* Hf2AlSi2 in Immm, (100) surface, 9.6 Å film: PBEsol work function Φ 4.4 eV
* NbHf2Te6, neutral Te vacancy defect (VTe) (next to 1 Hf and 2 Nb) in a sheet, simulation box of 27 atoms: r²SCAN (remark: doubtful: the result may have an error that comes from the set-up or the analysis) work function Φ 4.7 eV